Formula  Case  Functional  Remark  Φ$_{bare}$ [eV]
pristine (110) facet of Cu  ordered monolayer of the thiol C8H18S (R-SH → RS* + ½ H2, R = octyl), packing density 3.72 molecules/nm², 1 per supercell  optB88-vdW on rev-vdW-DF2 geometries  not checked against measurements; noisy by about 0.05 eV  4.75